{"compound": "rhombohedral TcF6", "space_group": "No. 148", "system": "at a pressure of 4 GPa", "method": "r2SCAN+D3(BJ)", "remark": "doubtful", "volume [Å³/atom]": 11.5}